DFT results

Ge4N4OS [Cm], neutral N vacancy (site 2 of 2), 30-atom cell, from the pure elements / PBE+D3(BJ) (remark: doubtful: it includes the strain energy of another functional's geometry) / defect formation energy 2.49 eV